DFT results

Pt$_{3}$Nb$_{5}$ in Cmmm / r²SCAN / elastic constant (C44): 92.0 GPa / elastic constant (C55): 107 GPa / elastic constant (C66): 115 GPa